First-principles data

With r2SCAN ΔSCF on r2SCAN+rVV10 geometries, we obtain for a C atom (in C5H7O2; bonded to O and 2 C, and to C of the surface) of reacted acetylacetone (enol) (split into C5H7O2 (on C) and H (on C)) on bare diamond(100), with symmetric dimers (2×1) (coverage 0.99 per nm²) (remark: not checked against measurements; other products may be lower) a C 1s core-level shift relative to C bonded to O and 2 C in gas-phase Hacac (heavy-atom neighbors at 1.31, 1.38 and 1.49 Å) of -0.96 eV, an initial-state part of the C 1s shift (relative to C bonded to O and 2 C in gaseous Hacac, 1.31, 1.38 and 1.49 Å from its heavy neighbours) of 0.64 eV and a final-state (screening) part of the C 1s shift (relative to C bonded to O and 2 C in gaseous Hacac, 1.31, 1.38 and 1.49 Å from its heavy neighbours) of -1.60 eV.
With RPBE ΔSCF on r2SCAN+rVV10 geometries, we obtain for a C atom (bonded to H, 2 C and Co; C-C 1.42 to 1.43 Å, C-Co 2.09 Å; one of 5 alike) of intact adsorbed CoCp2 on adsorbate-free Ru (0001) facet (areal coverage of 0.99 per square nanometer) (remark: not checked against measurements; may be in another magnetic state; a charge-transfer final state, so the main line may lie higher) a C 1s BE shift from C with 4 bonded H neighbors in CH4 vapor (WF of the adsorbate-free surface added) of -1.44 eV.
Calculations on a C atom (bonded to 3 H and C; C-C 1.51 Å) of intact adsorbed iPrOH on clean (111) facet of bixbyite-structured In2O3 (areal coverage of 0.56 per square nanometer) with PBEsol ΔSCF on r2SCAN+rVV10 geometries (remark: not checked against measurements) yield a core-level C 1s binding-energy shift (relative to C bonded to 3 H and C in gaseous iPrOH) of -0.24 eV.
Calculations on a C atom (in C6H18HfN3; bonded to 3 H and N; one of 6 alike) of the adsorbed product of the step N-H* + Hf(NMe2)4 → N-Hf(NMe2)3* + HNMe2 on AlN(10-10), with one NH2 on each top Al and one H on each top N (coverage 1.08 per nm²) with HSE06 ΔSCF on r2SCAN+rVV10 geometries (remark: not checked against measurements; the product may have lower forms) yield a core-level C 1s binding-energy shift relative to C bonded to 3 H and N in gaseous Hf(NMe2)4, a mean over 8 such atoms of -1.49 eV.
With HSE06 ΔSCF on r2SCAN+rVV10 geometries, we obtain for a C atom (bonded to 3 H and O) of intact adsorbed MeOH on bare zinc-blende ZnS(110) (areal coverage of 0.82 per square nanometer) (remark: not checked against measurements) a binding-energy shift of the C 1s XPS peak relative to C attached to 3 H and one O in gaseous methyl alcohol of -0.40 eV.
Calculations on a C atom (bonded to H, 2 C and Ru; one of 5 alike) of intact adsorbed RuCp2 on bare NiSi (010) substrate (Pnma axes, b < a, c) (areal coverage of 0.89 per square nanometer) with PBEsol ΔSCF on r2SCAN+rVV10 geometries (remark: not checked against measurements; the thin slab distorts; the surface is metastable, as it has a lower form; partly dissociated, with a bond stretched by over 18%) yield a vacuum-referenced C 1s binding-energy shift (work function of the adsorbate-free surface added) vs. C bonded to H, 2 C and Ru in gas-phase bis(cyclopentadienyl)ruthenium of -0.52 eV.
With r2SCAN ΔSCF on r2SCAN+rVV10 geometries, we obtain for a C atom (in C11H10Co2O5; bonded to O and Co, and to 3 Co of the surface; one of 3 alike) of the adsorbed product of the step CCTBA → CO* + C11H10Co2O5* (CCTBA dissociates at its Co-C bond) on adsorbate-free Co (0001) facet (areal coverage of 1.19 per square nanometer) (remark: not checked against measurements; the product may have lower forms) a core-level C 1s binding-energy shift (relative to C bonded to O and Co in gaseous CCTBA, a mean over 6 such atoms, after adding the adsorbate-free surface's work function) of -2.69 eV, an initial-state part of the C 1s shift (relative to C bonded to O and Co in gaseous CCTBA, a mean over 6 such atoms, after adding the adsorbate-free surface's work function) of 0.25 eV and a final-state (screening) part of the C 1s shift (relative to C bonded to O and Co in gaseous CCTBA, a mean over 6 such atoms, after adding the adsorbate-free surface's work function) of -2.94 eV.
With RPBE ΔSCF on r2SCAN+rVV10 geometries, we obtain for a C atom (in C8H13Pt; bonded to H, 2 C and Pt; one of 2 alike) of the adsorbed product of the step Pt(MeCp)Me3 → Pt(MeCp)Me2* + Me* on adsorbate-free Ir (111) facet (areal coverage of 0.98 per square nanometer) (remark: not checked against measurements; the product may have lower forms) a core-level C 1s binding-energy shift (relative to C bonded to H, 2 C and Pt in gaseous Pt(MeCp)Me3, C-C 1.43 Å, C-Pt 2.33 Å, after adding the adsorbate-free surface's work function) of -0.51 eV.
Calculations on a C atom (bonded to 1 H at 1.09 Å and 3 Si at 1.87 to 1.88 Å; bonded to the added H; 3.4 Å into the 4H-SiC from the interface at the C face (000-1) of 4H-SiC) at interstitial H (charge +1; 2.3 Å into the 4H-SiC from the interface at the C face (000-1) of 4H-SiC) in a stack of 4H-SiC with a nitrided SiO2 dielectric on its polar faces with HSE06 ΔSCF (remark: atoms' shifts narrowly missed their lab check; one small model of the interface) yield a C 1s BE shift (reference: mean peak position inside defect-free 4H-SiC) of 0.67 eV.
With r2SCAN ΔSCF on r2SCAN+rVV10 geometries, we obtain for a C atom (in C3H8AlO2; bonded to 3 H and C; one of 2 alike) of the adsorbed product of the step O-AlMe(OiPr)* + H2O → O-Al(OH)(OiPr)* + CH4 (earlier: AlMe2(OiPr) monomer binds at O-H and loses Me as CH4) on amorphous Ta2O5 with a surface OH density of 4.7 nm⁻² (areal coverage of 0.79 per square nanometer) (remark: not checked against measurements; one small patch, and a learned potential made the glass; the surface is metastable, as it has a lower form; the product may have lower forms) a C 1s XPS chemical shift vs. C bonded to 3 H and one C in gaseous Me2Al(OiPr) of -1.12 eV, an initial-state part of the C 1s shift (relative to C bonded to 3 H and C in gaseous AlMe2(OiPr)) of -0.45 eV and a ΔE_FS, final-state contribution to the C 1s BE shift relative to C bonded to 3 H and C in gaseous DMAI of -0.67 eV.
With PBEsol ΔSCF on r2SCAN+rVV10 geometries, we obtain for a C atom (bonded to 3 H and N; one of 3 alike) of intact adsorbed NMe3 on fluorinated monoclinic HfO2(-111), with 18.3 F per nm² (coverage 0.76 per nm²) (remark: not checked against measurements; the surface is metastable, as it has a lower form; a bond of the surface opens) a core-level C 1s binding-energy shift (relative to C bonded to 3 H and N in gaseous NMe3) of 0.69 eV.
With r2SCAN ΔSCF on r2SCAN+rVV10 geometries, we obtain for a C atom (bonded to 3 H and C; one of 4 alike) of intact adsorbed SiH2(NEt2)2 on amorphous Al2O3 with a surface OH density of 7.2 nm⁻² (areal coverage of 0.45 per square nanometer) (remark: not checked against measurements; one small patch, and a learned potential made the glass; the surface is metastable, as it has a lower form) a C 1s BE shift relative to C bonded to 3 H and C in isolated gas-phase BDEAS of -0.05 eV, an initial-state part of the C 1s shift (relative to C bonded to 3 H and C in gaseous SiH2(NEt2)2) of 0.62 eV and a final-state (screening) part of the C 1s shift (relative to C bonded to 3 H and C in gaseous SiH2(NEt2)2) of -0.67 eV.
With RPBE ΔSCF on r2SCAN+rVV10 geometries, we obtain for a C atom (bonded to H and 2 C; one of 5 alike) of intact adsorbed SiPh(OMe)3 on adsorbate-free Cu (111) facet (areal coverage of 0.67 per square nanometer) (remark: not checked against measurements) a core-level C 1s binding-energy shift (relative to C bonded to H and 2 C in gaseous SiPh(OMe)3, a mean over 5 such atoms, after adding the adsorbate-free surface's work function) of -1.15 eV.
Calculations on a C atom (in C7H9Mn; bonded to 3 H and C) of the adsorbed product of the step O-H* + Mn(EtCp)2 → O-Mn(EtCp)* + EtCpH on α-cristobalite SiO2(101) with 4.9 Q³ silanols/nm² (areal coverage of 0.61 per square nanometer) with HSE06 ΔSCF on r2SCAN+rVV10 geometries (remark: not checked against measurements; the free molecule's spin state is unsure; the product may have lower forms) yield a C 1s XPS peak shift in binding energy, referenced to C with 4 bonded H neighbours in CH4 vapour of -1.03 eV.
Calculations on a C atom (in C5H5Mg; bonded to H, 2 C and Mg; one of 5 alike) of the adsorbed product of the step O-H* + MgCp2 → O-Mg(C5H5)* + CpH on hydroxylated wurtzite ZnO(10-10) slab with surface densities of 3.0 terminal OH, 3.0 bridging OH and 3.0 H2O per nm² (areal coverage of 0.75 per square nanometer) with HSE06 ΔSCF on r2SCAN+rVV10 geometries (remark: not checked against measurements; the product may have lower forms) yield a C 1s core-level shift with respect to C bound to H, 2 C and Mg in gas-phase magnesocene of -1.65 eV.
Calculations on a C atom (bonded to H, O and C, and to O of the surface) of intact adsorbed benzaldehyde on hydroxylated (-111) face of monoclinic-phase ZrO2 bearing 4.5 bridging OH groups per square nanometer (areal coverage of 0.75 per square nanometer) with HSE06 ΔSCF on r2SCAN+rVV10 geometries (remark: not checked against measurements; a bond of the surface opens) yield a core-level C 1s binding-energy shift (relative to C bonded to H, O and C in gaseous benzaldehyde) of -0.51 eV.
Calculations on a Ge_Si-Ti_Si pair in 4H-silicon carbide (4H polytype, charge 0, on the Si site with 4 C at 1.89 to 1.90 Å and the Si site with 4 C at 1.88 to 1.89 Å, atom: C with 2 Si at 1.86 Å, 1 Ge at 1.95 Å and 1 Ti at 2.01 Å, 2.0 Å from the defect) with r2SCAN ΔSCF (remark: such values missed their lab check) yield a C 1s core-level shift relative to the same site in the perfect crystal of -0.37 eV, a C 1s XPS chemical shift vs. the mean of all carbon sites in the defect-free crystal of -0.35 eV, an initial-state component of the carbon 1s XPS chemical shift, referenced to the same crystallographic site in the defect-free host of -0.15 eV and a ΔE_B(C 1s) due to final-state effects (vs. the same site in the pristine host) of -0.22 eV.